DFT results

According to WC, B2 WMo (Pm-3m) (remark: doubtful: the k-mesh, or the interpolation on it, may be too coarse) has a Fermi velocity averaged over the Fermi surface of 6.154 10⁵ m/s. At the PET-OMAD-S (machine-learned potential) level, a two-dimensional structure of Re3WS4Se4 shows an E_f of -0.40 eV/atom. At the DFT (LDA) level, ordered GaTe0.25Se0.75 (P-3m1) (P-3m1 order with 0% unlike pairs) shows a relative energy taking the P-3m1 atomic ordering with 17% unlike-species pairs as zero of -0.228 meV atom⁻¹. At the LAK level, V2RuFe (P4/mmm) (-1.6% biaxial strain in the (100) plane) (remark: doubtful) shows a net magnetic moment μ of 0.26 μB per atom. At the GLLB-SC level, ZrSi2O6 (C2) (-1% uniaxial strain along [100]) (remark: doubtful) shows a harmonic mean of the directional hole effective masses of 6.616 m_e. At the PBE0@PBE level, ordered Ba0.5Sr0.5ZrO3 (Amm2) (+1.5% uniaxial strain along [010]) shows a calculated minimum vertical band gap of 6.118 eV. According to rev-vdW-DF2, MoTaS4 (P-6m2) (on the lattice of MoReS4) has a density of electronic states g(E) within roughly 0.2 eV on either side of the Fermi level of 0.392 states/eV per atom. At the GFN1-xTB (tight binding) level, ordered AlP0.5As0.5 (Cm) shows a volume of 21.4 Å³ per atom.